Computed values

DFT-r2SCAN gives Ca5N5Ta in Pbcm, orthorhombic (600 K) a frequency ω at which the normalized cumulative κ_L reaches 50% of 65 1/cm and a frequency ω at which the normalized cumulative κ_L reaches 90% of 203 1/cm.
r²SCAN+rVV10 predicts that Ge2Sb2Se5 in P-3m1 (at 300 K) has a frequency ω at which the normalized cumulative κ_L reaches 50% of 51 1/cm and a frequency ω at which the normalized cumulative κ_L reaches 90% of 95 1/cm.
DFT-r2SCAN gives Ge2MgO6Sr in C2/c, monoclinic (600 K) a frequency ω at which the normalized cumulative κ_L reaches 50% of 61 1/cm and a frequency ω at which the normalized cumulative κ_L reaches 90% of 251 1/cm.
DFT-r2SCAN gives CaTe3O8 in C2/c (at 600 K) a frequency ω at which the normalized cumulative κ_L reaches 50% of 53 1/cm and a frequency ω at which the normalized cumulative κ_L reaches 90% of 234 1/cm.
DFT-r2SCAN gives BaCuLaO4 in I4mm, tetragonal (300 K) a frequency ω at which the normalized cumulative κ_L reaches 50% of 51 1/cm and a frequency ω at which the normalized cumulative κ_L reaches 90% of 253 1/cm.
DFT-r2SCAN gives As2CuLa2O2Rh in P-4m2, tetragonal (300 K) a frequency ω at which the normalized cumulative κ_L reaches 50% of 97 1/cm and a frequency ω at which the normalized cumulative κ_L reaches 90% of 373 1/cm.
r²SCAN+rVV10 gives S2Si in P21/c, monoclinic (600 K) a frequency ω at which the normalized cumulative κ_L reaches 50% of 58 1/cm and a frequency ω at which the normalized cumulative κ_L reaches 90% of 241 1/cm.
r²SCAN+rVV10 gives AuF6Pd in P-1, triclinic (300 K) a frequency ω at which the normalized cumulative κ_L reaches 50% of 48 1/cm and a frequency ω at which the normalized cumulative κ_L reaches 90% of 212 1/cm.